Formula & Functional & Remark & Adatom-surface atom exchange rate per path at 25 °C [s⁻¹] & Adatom-surface atom exchange rate per path at 100 °C [s⁻¹] & Adatom-surface atom exchange rate per path at 250 °C [s⁻¹] & Adatom-surface atom exchange rate per path at 400 °C [s⁻¹] \\
\hline
lone Co adatom on the W-alloyed Cu(100) surface, with W in 25% of top-layer sites & transition-state theory on r2SCAN+rVV10 with PBEsol's prefactor & not checked against measurements; the adatom is metastable, as it's lower once it enters or rearranges the surface; the adatom is partly embedded, or the surface buckles under it; the added element's arrangement is assumed; the prefactor is assumed, and may be tenfold off & 4.2 & 1100 & 600000 & 2e+07 \\